Calculated properties

| compound | system | functional | remark | result |
|---|---|---|---|---|
| bare Co(0001) | tetrakis(dimethylamido)hafnium adsorbed on a full inhibitor layer of butanethiol (bound by BuSH → C4H9S* + ½ H2; 6.1 per nm²), less one molecule per cell,, 1.47 nm² cell, gas at 10 Pa | transition-state theory on r²SCAN+rVV10 | not checked against measurements; with estimated vibrations | log10(equilibrium coverage) of the molecularly adsorbed species at 250 °C, as a fraction of sites and with reactions neglected -10.1 |
| amorphous Si3N4 with 4.3 NH2 and 4.3 NH per nm², carrying the product of Ru(chd)(CO)3 → Ru(chd)(CO)2* + CO | H2 adsorbed, 1.16 nm² slab cell, gas phase at 10 Pa | transition-state theory on ωB97M-V//r²SCAN+rVV10 | not checked against measurements; one patch of a glass that a learned potential made; the slab has a lower form | log10(equilibrium coverage) of the molecularly adsorbed species at 250 °C, as a fraction of sites and with reactions neglected -6.6 |
| bare Ru(0001) | H2O adsorbed on a full inhibitor layer of bis(dimethylamino)dimethylsilane (bound by SiMe2(NMe2)2 → SiC6H17N2* + ½ H2; 1.9 per nm²), 1.57 nm² cell, gas at 10 Pa | transition-state theory on r²SCAN+rVV10 | this method missed its lab check on layers' densities and losses; the reference surface relaxed to a lower form | log10(equilibrium coverage) of the molecularly adsorbed species at 250 °C, as a fraction of sites and with reactions neglected -6.6 |
| clean (001) surface of C54-type TiSi2 | bis(cyclopentadienyl)ruthenium adsorbed, 1.57 nm² slab cell, gas phase at 10 Pa | transition-state theory on optB88-vdW//r²SCAN+rVV10 | not checked against measurements; includes a rearrangement of the surface; the adsorbed molecule has a nearly broken bond; the slab has a lower form | log10(equilibrium coverage) of the molecularly adsorbed species at 250 °C, as a fraction of sites and with reactions neglected 0.0 |
| clean (110) surface of molybdenum | Mo(CO)6 adsorbed on a full inhibitor layer of butanoic acid (bound by nPrCOOH → C4H7O* + O* + ½ H2; 3.9 per nm²), 1.54 nm² slab cell, gas phase at 10 Pa | transition-state theory on optB88-vdW//r²SCAN+rVV10 | not checked against measurements; with estimated vibrations | log10(equilibrium coverage) of the molecularly adsorbed species at 250 °C, as a fraction of sites and with reactions neglected -7.4 |
| disordered RuO2 layer on Ru(0001), with 3.8 OH per nm² (a model of ruthenium's native oxide) | tetrakis(dimethylamido)hafnium adsorbed on a full inhibitor layer of (dimethylamino)trimethylsilane (bound by SiMe3(NMe2) + H* → SiC3H9* + C2H7N; 2.5 per nm²), 1.57 nm² cell, gas at 10 Pa | transition-state theory on rev-vdW-DF2//r²SCAN+rVV10 | not checked against measurements; its electronic state is in doubt; one patch of a glass that a learned potential made; with estimated vibrations | log10(equilibrium coverage) of the molecularly adsorbed species at 250 °C, as a fraction of sites and with reactions neglected -10.2 |
| non-crystalline HfO2 with 6.7 surface OH groups per square nanometer | MoCl5 adsorbed on a full inhibitor layer of (dimethylamino)trimethylsilane (bound by SiMe3(NMe2) + H* → SiC3H9* + C2H7N; 2.5 per nm²), 1.19 nm² slab cell, gas phase at 10 Pa | transition-state theory on HSE06-D3(BJ)//r²SCAN+rVV10 | not checked against measurements; one patch of a glass that a learned potential made; with estimated vibrations | log10(equilibrium coverage) of the molecularly adsorbed species at 400 °C, as a fraction of sites and with reactions neglected -6.5 |
| model native oxide of Mo: a-MoO3, 4.1 OH nm⁻² | tetraisopropoxohafnium adsorbed, 1.46 nm² slab cell, gas phase at 10 Pa | transition-state theory on optB88-vdW//r²SCAN+rVV10 | not checked against measurements; includes a rearrangement of the surface; one patch of a glass that a learned potential made | log10(equilibrium coverage) of the molecularly adsorbed species at 250 °C, as a fraction of sites and with reactions neglected 0.0 |
| bare Cu(100) | butanethiol adsorbed, 1.01 nm² cell, gas at 10 Pa | transition-state theory on optB88-vdW//r²SCAN+rVV10 | not checked against measurements | log10(equilibrium coverage) of the molecularly adsorbed species at 250 °C, as a fraction of sites and with reactions neglected -3.2 |
| non-crystalline Al2O3 with 7.2 surface OH groups per square nanometer | dicarbonyl(methylcyclopentadienyl)(nitrosyl)molybdenum adsorbed on a full inhibitor layer of (dimethylamino)trimethylsilane (bound by SiMe3(NMe2) + H* → SiC3H9* + C2H7N; 2.7 per nm²), 1.11 nm² slab cell, gas phase at 10 Pa | transition-state theory on r²SCAN+rVV10 | not checked against measurements; one patch of a glass that a learned potential made; the slab has a lower form; with estimated vibrations | log10(equilibrium coverage) of the molecularly adsorbed species at 250 °C, as a fraction of sites and with reactions neglected -7.5 |
| SiOCH, modeled as methylated amorphous SiO2 with 2.8 Si-CH3 and 1.4 OH per nm² | (1-ethyl-1,4-cyclohexadiene)(ethylbenzene)ruthenium adsorbed on a full inhibitor layer of acetic acid (bound by AcOH + OH* → C2H3O2* + H2O; 0.7 per nm²), 1.45 nm² slab cell, gas phase at 10 Pa | transition-state theory on r²SCAN+rVV10 | not checked against measurements; crowded by its periodic images; one patch of a glass that a learned potential made; the slab may have a lower form; with estimated vibrations | log10(equilibrium coverage) of the molecularly adsorbed species at 250 °C, as a fraction of sites and with reactions neglected -8.5 |
| non-crystalline TiO2 with 4.1 surface OH groups per square nanometer | tetrakis(dimethylamido)hafnium adsorbed on a full inhibitor layer of 3-hexyne (bound by hexyne + H* → C6H11*; 2.7 per nm²), less one molecule per cell,, 1.46 nm² slab cell, gas phase at 10 Pa | transition-state theory on r²SCAN+rVV10 | not checked against measurements; it binds more strongly between the inhibitors; one patch of a glass that a learned potential made; rates may be too high at low temperature; with estimated vibrations | log10(equilibrium coverage) of the molecularly adsorbed species at 250 °C, as a fraction of sites and with reactions neglected -7.5 |
| clean (110) surface of tungsten | HfCl4 adsorbed on a full inhibitor layer of (dimethylamino)trimethylsilane (bound by SiMe3(NMe2) → SiC5H14N* + ½ H2; 2.0 per nm²), less one molecule per cell,, 1.48 nm² slab cell, gas phase at 10 Pa | transition-state theory on optB88-vdW//r²SCAN+rVV10 | not checked against measurements; with estimated vibrations | log10(equilibrium coverage) of the molecularly adsorbed species at 250 °C, as a fraction of sites and with reactions neglected 0.0 |
| clean (111) surface of platinum | tricarbonyl(2,3-dimethylbutadiene)ruthenium adsorbed, 1.07 nm² slab cell, gas phase at 10 Pa | transition-state theory on rev-vdW-DF2//r²SCAN+rVV10 | this method missed its lab check on desorption; its electronic state is in doubt; the adsorbed molecule has a nearly broken bond | log10(equilibrium coverage) of the molecularly adsorbed species at 250 °C, as a fraction of sites and with reactions neglected 0.0 |
| Cu2O(100) with 5.6 bridging OH/nm² (model of native copper oxide) | bis(ethylcyclopentadienyl)ruthenium adsorbed on a full inhibitor layer of acetylacetone (enol) (bound by Hacac + OH* → C5H7O2* + H2O; 2.8 per nm²), 1.43 nm² slab cell, gas phase at 10 Pa | transition-state theory on optB88-vdW//r²SCAN+rVV10 | not checked against measurements; with estimated vibrations | log10(equilibrium coverage) of the molecularly adsorbed species at 250 °C, as a fraction of sites and with reactions neglected -7.2 |
| pristine (100) surface of TiN | acetylacetone (enol) adsorbed, 1.16 nm² slab cell, gas phase at 10 Pa | transition-state theory on rev-vdW-DF2//r²SCAN+rVV10 | not checked against measurements | log10(equilibrium coverage) of the molecularly adsorbed species at 250 °C, as a fraction of sites and with reactions neglected -0.2 |
| non-crystalline Ta2O5 with 4.7 surface OH groups per square nanometer | Mo(C6H6)2 adsorbed, 1.27 nm² slab cell, gas phase at 10 Pa | transition-state theory on r²SCAN+rVV10 | not checked against measurements; a structure isn't fully relaxed; one patch of a glass that a learned potential made; the slab has a lower form | log10(equilibrium coverage) of the molecularly adsorbed species at 250 °C, as a fraction of sites and with reactions neglected -2.5 |